First-principles data

Sc2BiO4Br, (101) thin film, about 7 Å thick (on the ordered crystal's own axes), with Se for the outermost O by r²SCAN → EA 3.58 eV
KSrCO3F (P-6m2), (11-20) surface, 10.5 Å film by r2SCAN+D3(BJ)-ATM → EA 1.41 eV